Calculated properties

NbIrLi (P-62m) by DFT (PBEsol) -> incompressibility 179 GPa
Sr2Cu2HfSe5 (C2/m) by DFT (PBEsol) -> incompressibility 53 GPa
Sc6Zn2HgAl3 (Cmmm) by PET-OMAD-S (machine-learned potential) -> incompressibility 76 GPa
YAg5 (F-43m) by MACE-MPA-0 (machine-learned potential) -> incompressibility 81 GPa